First-principles data

Cu2Si2PBi3 in C2 by PET-MAD-S 1.6 (machine-learned potential) -> lowest optical phonon frequency at Γ (imaginary shown as negative) 42.14 cm⁻¹